crystalline MoWN2 on amorphous HfO2 with 4.5 O/nm² between them
functional: r2SCAN with HSE06 band edges
remark: a learned potential made the glass; doubtful
hole barrier height: 3.191 eV